DFT results

Task: estimate the r²SCAN+rVV10 result for UTlLiSe3 (Cmcm).
Answer: hole mass (along c) 3.6 m_e, hole mass (along a) 4.1 m_e and hole mass (along b) 6.8 m_e

Task: estimate the r²SCAN+U result for W4VO12 (Fmmm).
Answer: bulk modulus 171 GPa